{"formula": "LiLa2AuO2Se2", "sg": "P-4m2", "xc": "PBEsol", "B0 [GPa]": 75}
{"formula": "TiTa2Sb", "sg": "Ama2", "xc": "mBEEF", "remark": "doubtful: it includes the strain energy of another functional's geometry", "enthalpy of formation [eV per atom]": -0.25}
{"formula": "ZrCu2Ge2", "sg": "Fmmm", "xc": "r2SCAN", "electronic DOS in a window of about ±0.4 eV centered on the Fermi energy [states/eV per atom]": 0.307, "Γ-point frequency of the computational cell's topmost phonon branch [1/cm]": 307.7}
{"formula": "Nb5Mo", "sg": "P4/mmm", "xc": "PET-OMat-S (machine-learned potential)", "second-order elastic constant C44 [GPa]": 4.14, "ν (Hill average)": 0.458, "longitudinal wave velocity of the polycrystalline aggregate [km s⁻¹]": 4.820, "polycrystalline transverse sound velocity [km s⁻¹]": 1.350, "Debye temperature ΘD from the average sound velocity [K]": 175.5}
{"formula": "HgZnSe2", "sg": "P-4m2", "xc": "Stillinger-Weber (force field)", "polycrystalline shear modulus in the Voigt-Reuss-Hill approximation [GPa]": 22.06, "Hill Young's modulus EH [GPa]": 58.72, "second-order elastic constant C11 [GPa]": 97.59, "second-order elastic constant C12 [GPa]": 35.95, "second-order elastic constant C13 [GPa]": 44.11, "second-order elastic constant C33 [GPa]": 79.34}
{"formula": "Pb2CdSTe2", "sg": "P-3m1", "xc": "r2SCAN", "harmonic mean of the directional hole effective masses [m_0]": 0.624}
{"formula": "ordered Cs0.5Rb0.5CdP", "sg": "P4mm", "xc": "PBEsol", "effective mass of electrons [m_0]": 0.26}
{"formula": "V2Al5Zn", "sg": "Cmmm", "xc": "r2SCAN", "electronic DOS in a window of about ±0.4 eV centered on the Fermi energy [states/eV per atom]": 0.456, "polycrystalline shear modulus in the Voigt-Reuss-Hill approximation [GPa]": 103.5, "Hill Young's modulus EH [GPa]": 246.0, "Γ-point frequency of the computational cell's topmost phonon branch [1/cm]": 431.4, "ν (Hill average)": 0.189, "longitudinal wave velocity of the polycrystalline aggregate [km s⁻¹]": 7.865}
{"formula": "Rb2AuBr", "sg": "R-3m", "case": "on the lattice of Rb2AuCl", "xc": "PBEsol", "remark": "without LO-TO splitting", "highest optical phonon frequency at Γ [1/cm]": 99}
{"formula": "TiNb2MoN4", "sg": "P3m1", "xc": "HSE06", "electronic DOS in a window of about ±0.2 eV centered on the Fermi energy [states/eV per atom]": 0.297}
{"formula": "ordered Cd0.2Hg0.8Se0.8Te0.2", "sg": "I-4m2", "xc": "Stillinger-Weber (force field)", "polycrystalline shear modulus in the Voigt-Reuss-Hill approximation [GPa]": 19.13, "Hill Young's modulus EH [GPa]": 50.80, "second-order elastic constant C11 [GPa]": 74.82, "second-order elastic constant C12 [GPa]": 31.32, "second-order elastic constant C13 [GPa]": 40.05, "second-order elastic constant C33 [GPa]": 70.13}
{"formula": "CoAl2", "sg": "Cmcm", "xc": "LDA", "electronic DOS in a window of about ±0.2 eV centered on the Fermi energy [states/eV per atom]": 0.463}